Sc3Ir2Co (space group P-3m1), Zr substituting for Sc (next to 1 Co and 7 Ir), 5.56% Zr by PBEsol => density of states within about 0.4 eV of the Fermi energy 0.372 states/eV per atom, max. atomic spin moment m_s 0.660 Bohr magnetons
CrNi5(110) slab (space group P4/mmm), 8.6 Å slab by HSE12 => density of states within about 0.2 eV of the Fermi energy 0.169 states/eV per atom, spin polarization near the Fermi level 1.21 %, max. atomic spin moment m_s 4.069 Bohr magnetons
ScCuIn (space group P-62m) by HSE06 => calculated E_g 0.0 eV
CaPtSn(10-10) slab (space group P-62m), 6.4 Å slab by SG4 => density of states within about 0.2 eV of the Fermi energy 0.471 states/eV per atom